{"compound": "thermal ALD of Ir on Ir(111) from Ir(CH2CHCH2)3, then N2H4", "system": "doses: 10 Pa for 2 s then 100 Pa for 10 s, with 5 s purges", "method": "a mean-field microkinetic model on optB88-vdW//rev-vdW-DF2 (worse than guessing on published processes)", "remark": "this model missed its lab check; the precursor already loosens a ligand as it lands; the model has no sink for the precursor's carbon, so any that stays limits growth; unlimited, CVD-like growth from an endless supply of gas, with solid C favoured", "net Ir deposition per ALD cycle at 400 °C [atoms/nm²]": 2.0}